Computed values

[LAK on r2SCAN geometries] amorphous InGaZnO4 of low density (5.53 g/cm³), O atom (bonded to 1 In and 2 Ga at 1.84 to 2.23 Å), defect-free, quenched sample 1 (remark: such values missed their lab check; a learned potential made the glass): quadrupole coupling C_Q of ¹⁷O = 4.70 MHz